## InGaZnO₄ quenched into the amorphous state at 270 K ps⁻¹, O atom (of a hydroxyl; neighbours Zn at 2.00 Å (which has 5 O), Ga at 2.05 Å (6 O), In at 2.25 Å (6 O); H at 0.975 Å; 0.97 Å from the defect) at interstitial H (charge -1; as a hydroxyl; nearest metals Zn at 2.5 Å, Ga at 2.8 Å, In at 2.9 Å, Zn at 3.0 Å and Ga at 3.1 Å)
HSE06 on r2SCAN geometries results
remark: such values missed their lab check; a learned potential made the glass; metals trap two of the electrons, and in HSE06 such forms are almost never as stable as charge +1; includes a lasting rearrangement of the glass
C_Q(¹⁷O): -6.65 MHz
quadrupolar asymmetry parameter ηQ: 0.13

## CH₃(a) → CH₂(a) + H(a) on the Mo(111) facet
harmonic transition-state theory on r2SCAN+rVV10//rev-vdW-DF2 results
remark: the same calculation in rev-vdW-DF2 missed its lab check on barriers
log10(k1/s⁻¹), forward step, T = 200 °C: 6.0
log10(k1/s⁻¹), forward step, T = 300 °C: 7.2
log10(k1/s⁻¹), forward step, T = 400 °C: 8.1
log10 of the reverse rate constant in s⁻¹ at 300 °C, per site at unit coverages: 5.3

## gaseous FeF2(CO)4, name: tetracarbonyldifluoroiron
ωB97M-V//ωB97X-D3(BJ) results
Fe 3d character of the excess-electron orbital in the rearranged anion: 67 %
C 2p character of the excess-electron orbital in the rearranged anion: 10 %
C 2s character of the excess-electron orbital in the rearranged anion: 9 %
F 2p character of the excess-electron orbital in the rearranged anion: 6 %
O 2p character of the excess-electron orbital in the rearranged anion: 4 %
r_rms of the excess-electron orbital (rearranged anion): 1.3 Å

## gas-phase reaction Mg(CF3)Cl → MgCl + CF3
a collision-limit estimate on ωB97M-V//PBE0-D3(BJ) results
remark: not checked against measurements
upper limit of log10 k∞ (k∞ in s⁻¹) at 200 °C: -13.3
upper limit of log10 k∞ (k∞ in s⁻¹) at 300 °C: -7.9
upper limit of log10 k∞ (k∞ in s⁻¹) at 400 °C: -4.1